First-principles data

formula; space group; case; method; remark; result
wurtzite AlN; P63mc; Ca on Al's site next to Ca on Al's site, in its lowest form at each charge; DFT (r2SCAN); not checked against measurements; "relaxation volume ΔV_rel of the 0 charge state 23.8 Å^3; biaxial strain coefficient of the formation energy, (001) plane, tensile strain positive, charge state q = 0 -580 meV/%; lowest slope of formation energy vs. tensile strain among defect orientations, uniaxial stress along [100], charge 0 -217 meV/%; dE_f/dε for uniaxial stress ∥ [100] (ε > 0 in tension, q = 0, max. over orientations) -196 meV/%"
a-SnO2:H_i; -; mean over samples; r2SCAN + transition-state theory; "a learned potential made the glass; the activation energy is too high, to judge by measurements on In-Ga-Zn oxides"; "log₁₀(D / cm² s⁻¹) at 100 °C for EF = E_CBM, including trapping at q = -1 -18.1; log₁₀(D / cm² s⁻¹) at 200 °C for EF = E_CBM, including trapping at q = -1 -14.6; log₁₀(D / cm² s⁻¹) at 300 °C for EF = E_CBM, including trapping at q = -1 -12.4; log₁₀(D / cm² s⁻¹) at 400 °C for EF = E_CBM, including trapping at q = -1 -10.8"
a-InZnO (In:Zn = 5:1); -; "11 O atoms (those within 4 Å of the defect) at interstitial H (charge -1; as H on metal; nearest metals In at 1.9 Å, In at 2.0 Å, Zn at 2.7 Å, In at 2.9 Å and In at 3.5 Å)"; DFT (r2SCAN); "not checked against measurements; a learned potential made the glass; usually not the lowest form at this charge; includes a lasting rearrangement of the glass; without the cell's charged background, about 0.2 eV higher per unit of positive charge"; mean initial-state O 1s core-level shift (CLS) in binding energy vs. the same atoms without the defect -0.03 eV
AbbA AcB-stacked antiparallel heterobilayer of MgCl2 on GaS; -; sites lettered from the bottom, anions in capitals, strained to a common lattice; r2SCAN+rVV10; not checked against measurements; "relative stacking energy (AbbA BaC set to zero) 51.64 meV per unit cell; van der Waals gap (distance between facing atomic planes) 3.757 Å; potential step (top vacuum minus bottom vacuum) 32.1 mV"